DFT results

DFT (r2SCAN) predicts that the V3P(100) surface (P4_2/n) has a surface energy γ of 2.65 J m⁻².

DFT (r2SCAN) predicts that Dy4P3 (R-3m) has an electrical resistivity due to phonon scattering at 300 K in the direction of highest conductivity (r²SCAN plus any spin-orbit coupling correction) of 20.42 μΩ·cm.